indium-doped tetragonal ZrO2 (space group P42/nmc) with In on 6.25% of its cation sites and compensating vacancies on 1.56% of its O sites, clamped to the polar phase's (111) plane at -2% biaxial strain, in its own lowest orientation, one quasi-random Zr30In2O63 cell
functional: r2SCAN+rVV10
volume per cation site: 33.54 Å3
half the trace of the in-plane stress tensor (tensile positive): -2.1 GPa

SiH4 adsorbed on a bare GaSb(110) slab, coverage 0.63 per nm², intact
functional: rev-vdW-DF2//r2SCAN+rVV10
remark: the same calculation in r2SCAN+rVV10 missed its lab check
binding energy to the surface (negative if bound): -0.27 eV

complex of Hf_Mo and a nearby H adatom in unsupported monolayer 2H-MoS2
functional: r2SCAN+rVV10
favoured charge state q for EF in the middle of the gap: -1 e

IGZO (InGaZnO4) [P2/m, #10], substitutional aluminum impurity at the gallium site neighboring a substitutional aluminum impurity at the zinc site, Ga and Zn ordered in rows, charge +1, atom: Al with 5 O at 1.82 to 2.06 Å, part of the defect
functional: PBEsol ΔSCF on r2SCAN geometries
remark: such values missed their lab check, which had only other elements
Al 2p XPS chemical shift vs. Al on the Ga site (q = 0): 0.45 eV

diamond cubic silicon, divacancy, charge -1, spin 1/2, about Cs symmetry, nucleus: Si with 3 Si at 2.37 to 2.44 Å, 4.36 Å from the atom with the most spin, mean of 2 alike
functional: PBEsol on HSE06 geometries
remark: the ground state is unsure; may not be the lowest state of this charge; another electronic state than HSE06's; may be spin-contaminated; not the lowest state that a search found; the isotropic part lacks core polarization
Fermi-contact hyperfine coupling a for silicon-29: -174 MHz
anisotropic ²⁹Si hyperfine constant b (A∥ = a + 2b): -7.39 MHz

the aqueous cleavage of the Si-Cl bond of Si(OSiH3)(OH)2-Cl (a cluster model of SiO2 with leftover Cl) by water (helped by HF), 3 further explicit waters, etchant at 1 mol/L, associative path
functional: LC-ωPBE-D3(BJ)/SMD//B3LYP-D4
remark: this method missed its lab check
Gibbs free energy of association of the separated reactants into the reactant complex at 25 °C: 23.3 kJ mol⁻¹
G(TS1) − G(separated reactants) for Si–O bond formation with H transfer at 25 °C: 50.8 kJ mol⁻¹
ΔGIM relative to the sum of the isolated reactants (adduct intermediate, T = 25 °C): 36.3 kJ mol⁻¹
ΔG‡ of the second TS (Si–Cl scission with H transfer, 25 °C) measured from the separated reactants: 38.9 kJ mol⁻¹
ΔG of the product complex vs. separated reactants (25 °C): -8.2 kJ mol⁻¹

the reaction N2H4* → NH2NH* + H* on Ru(0001) precovered with 2.5 acac per nm², 1.59 nm² cell, acac: acetylacetonate
functional: harmonic transition-state theory on r2SCAN+rVV10//rev-vdW-DF2
remark: the same calculation in rev-vdW-DF2 missed its lab check on clean surfaces' barriers; the barrier may be too high, as the path starts above the reactants' lowest state; any barrier to entering the layer is left out
log10 of the reactive sticking probability at 300 °C, assuming no blocking by the layer: 0.0

the reaction Ni(PF3)4(g) + 2 SiH3CH3(g) → NiSi2(s) + 4 PF3(g) + 2 H2(g) + 2 CH4(g)
functional: CCSD(T) with measured sublimation enthalpies and rev-vdW-DF2's formation energy of the solid
ΔH_298K for the reaction: -0.13 eV

ordered Hf0.5Zr0.5O2 [Pc, #7], substitutional nitrogen impurity at the oxygen site neighboring a substitutional tungsten impurity at the hafnium site, polar orthorhombic phase, Hf and Zr in alternate (001) planes, charge +1, on the O site with 2 Hf at 2.04 to 2.13 Å and 1 Zr at 2.17 Å, atom: N with 1 W at 1.76 Å, 1 Hf at 2.30 Å and 1 Zr at 2.34 Å, part of the defect
functional: DFT (r2SCAN)
ground-state Bader charge of N: -1.28 e

hydrogen transfer from CH3* to the Sc/Si-terminated ScSi(010) surface (c < a < b axis convention) to give CH2* and H*
functional: optB88-vdW//rev-vdW-DF2
remark: not checked against measurements; the program warned about an electronic state
energy change of the surface reaction, each species adsorbed on its own: 0.62 eV

monoclinic zirconium dioxide [P21/c, #14], substitutional copper impurity at the zirconium site, charge -2, spin 1/2, about C1 symmetry
functional: DD-PBE0 on HSE06 geometries
spin population summed over all Cu atoms: 0.72 electrons
spin population summed over all O atoms: 0.26 electrons
spin population summed over all Zr atoms: 0.01 electrons

ionizing collision of an electron with a free ZnS molecule yielding Zn + S⁺ + 2e
functional: PBE0-D3(BJ)//ωB97X-D3(BJ)
remark: not checked against measurements
thermochemical threshold at 0 K: 11.80 eV

bare monoclinic HfO2(001), O atom (in OH; bonded to H, and to 2 Hf of the surface) of reacted acetic acid (split into C2H3O (on Hf and O) and OH (on Hf)), coverage 0.95 per nm²
functional: r2SCAN on r2SCAN+rVV10 geometries
remark: the surface is metastable, as it has a lower form; other products may be lower
ground-state Bader charge of O: -1.27 e
q_Bader(O) with the core hole (hole charge included): -0.80 e
change in adsorbate Bader electron population from the ground state to the core-hole state (overestimates electron transfer): 0.29

gaseous Hf(CF3)(OMe)3, name: trimethoxo(trifluoromethyl)hafnium
functional: PBE0-D3(BJ)//ωB97X-D3(BJ)
remark: not checked against measurements; the ion is at best metastable; a dipole-bound anion wouldn't show in this basis
adiabatic electron affinity (EA_a): -0.01 eV

the gas-phase dissociation TeBr3 → TeBr2 + Br
functional: ωB97M-V//ωB97X-D3(BJ)
remark: not checked against measurements
bond cleavage energy at 0 K: 0.95 eV

polar orthorhombic (Pca21) HfO2 with Lu on 18.8% of the cation sites and compensating vacancies on 4.69% of the O sites, stress-free, one quasi-random Hf26Lu6O61 cell, single domain, axis 1 the long one and 3 along the polarization as counted from fluorite
functional: DFT (r2SCAN)
remark: not checked against measurements; the polar phase is strongly distorted; a more distorted form of the stress-free polar phase is lower
elastic stiffness constant C44: 64 GPa
elastic stiffness constant C55: 58 GPa
elastic stiffness constant C66: 86 GPa

gaseous MoBr(CO)2, name: bromodicarbonylmolybdenum
functional: ωB97M-V//ωB97X-D3(BJ)
remark: not checked against measurements
vertical detachment energy (VDE) of the anion: 2.78 eV

Zn and Zr co-doped wurtzite Al0.75Sc0.25N (2.08% and 2.08% of cation sites, respectively), stress-free, one quasi-random Al34Sc12ZrZnN48 cell
functional: DFT (r2SCAN)
remark: the same calculation in r2SCAN+rVV10 missed its lab check
kt2 (electromechanical coupling): 14.5 %

dissociative electron attachment to gas-phase LaCl3(NH3) yielding Cl⁻ and LaCl2(NH3)
functional: CCSD(T)//ωB97X-D3(BJ)
remark: not checked against measurements
thermochemical threshold at 0 K: 2.01 eV

dissociative electron attachment to gas-phase InF2(OH) forming OH⁻ and InF2
functional: ωB97M-V//ωB97X-D3(BJ)
remark: not checked against measurements
thermochemical threshold at 0 K: 1.69 eV

the gas-phase abstraction Ir(acac)(CO)2 + H → Ir(CH3C(O)CHC(CH2)O)(CO)2 + H2, acac: acetylacetonate
functional: transition-state theory with Eckart tunneling on PBE0-D3(BJ)//ωB97X-D3(BJ)
remark: not checked against measurements
decadic logarithm of the reaction rate constant in cm³ per molecule per second at 100 °C in the high-pressure limit: -12.6
decadic logarithm of the reaction rate constant in cm³ per molecule per second at 200 °C in the high-pressure limit: -12.2
decadic logarithm of the reaction rate constant in cm³ per molecule per second at 300 °C in the high-pressure limit: -11.9
decadic logarithm of the reaction rate constant in cm³ per molecule per second at 400 °C in the high-pressure limit: -11.6

dissociative attachment of a free electron to BHCl (gas phase, products BH⁻ and Cl)
functional: B2GP-PLYP-D3(BJ)//ωB97X-D3(BJ)
remark: not checked against measurements
thermochemical threshold at 0 K: 4.35 eV

tungsten(VI) oxide (WO3) [P21/c, #14], substitutional molybdenum impurity at the tungsten site
functional: hybrid DFT (HSE06)
remark: less sure for a partly filled d or f shell; the carriers may be the host's own; a charge may not be stable; the host's gap is unsure
(0/2+) charge transition level above the VBM: 0.73 eV
(0/2+) charge transition level below the CBM: 2.39 eV

boron-doped wurtzite Al0.67Sc0.33N (4.17% of cation sites), stress-free, one quasi-random Al30Sc16B2N48 cell, single domain
functional: r2SCAN+rVV10
electronic (clamped-ion) part of the piezoelectric coefficient e33: -0.47 C/m²
ion-relaxation contribution to e33: 3.31 C/m²
clamped-ion elastic modulus C33: 375 GPa